DFT results

r²SCAN+rVV10 predicts that rhombohedral La8IrSe4S3 [No. 166] has an interband ε2 (3 eV) of 5.8 and an interband ε2 (5 eV) of 6.8.
r2SCAN gives orthorhombic ZrRhP [No. 62] an interband ε2 (3 eV) of 18 and an interband ε2 (5 eV) of 9.8.
r2SCAN predicts that Ba3ScTe2O9 [P-3m1] has an interband ε2 (3 eV) of 2.9 and an interband ε2 (5 eV) of 2.4.
r2SCAN gives cubic V6SiSb [No. 200] an interband ε2 (3 eV) of 18 and an interband ε2 (5 eV) of 7.4.
r2SCAN predicts that Y2AuAl [Amm2] has an interband ε2 (3 eV) of 5.4 and an interband ε2 (5 eV) of 7.9.
r2SCAN gives hexagonal Nb4ZnSnC2 [No. 187] an interband ε2 (0.5 eV) of 69, an interband ε2 (0.75 eV) of 37, an interband ε2 (1 eV) of 42, an interband ε2 (1.25 eV) of 42, an interband ε2 (1.5 eV) of 24 and an interband ε2 (2 eV) of 17.
r2SCAN gives rhombohedral CaPdZnAl [No. 160] an interband ε2 (0.5 eV) of 34, an interband ε2 (0.75 eV) of 24, an interband ε2 (1 eV) of 19, an interband ε2 (1.25 eV) of 11, an interband ε2 (1.5 eV) of 11 and an interband ε2 (2 eV) of 5.8.
r2SCAN gives orthorhombic MgIr2Si [No. 63] an interband ε2 (3 eV) of 11 and an interband ε2 (5 eV) of 9.6.
r2SCAN predicts that BaRh2Al3 [Cmcm] has an interband ε2 (0.5 eV) of 55, an interband ε2 (0.75 eV) of 55, an interband ε2 (1 eV) of 34, an interband ε2 (1.25 eV) of 26, an interband ε2 (1.5 eV) of 20 and an interband ε2 (2 eV) of 13.
r²SCAN+rVV10 gives orthorhombic LaIn2Bi3 [No. 65] an interband ε2 (0.5 eV) of 125, an interband ε2 (0.75 eV) of 89, an interband ε2 (1 eV) of 67, an interband ε2 (1.25 eV) of 55, an interband ε2 (1.5 eV) of 39 and an interband ε2 (2 eV) of 24.
r2SCAN predicts that trigonal Rb3Li2GaF9 [No. 164] has an interband ε2 (3 eV) of 0.00 and an interband ε2 (5 eV) of 0.00.
r2SCAN gives orthorhombic Pd2Au5Al [No. 55] an interband ε2 (0.5 eV) of 121, an interband ε2 (0.75 eV) of 57, an interband ε2 (1 eV) of 36, an interband ε2 (1.25 eV) of 22, an interband ε2 (1.5 eV) of 15 and an interband ε2 (2 eV) of 11.